DFT results

formula, space group, functional, theoretical minimum vertical gap between the valence and conduction bands [eV]
KBaB₅O₉, "P2₁/c, No. 14", r2SCAN, 5.64